First-principles data

## hexagonal-diamond Ge [P6₃/mmc], substitutional nickel (Ni_Ge), 1 out of 48
vdW-DF-cx results
remark: doubtful
net spin magnetisation per cell: 0.000 μ_B

## tetragonal K₄H₃F [I4/mmm]
DFT (PBEsol) results
remark: without LO-TO splitting
highest optical phonon frequency at Γ: 639 cm-1

## Al2PAs [P3m1], neutral As vacancy (site 4 of 4), 64-atom cell, from the pure elements
PET-OMat-S (machine-learned potential) results
E_form: 3.58 eV

## Na2IrO4 [C2/m], (001) surface, 15.7 Å film
vdW-DF-cx results
density of states N(E) averaged over approximately E_F ± 0.2 eV: 0.596 states/eV per atom
spin polarisation near the Fermi level: 79.80 %
highest spin moment of any atom: 0.480 μ_B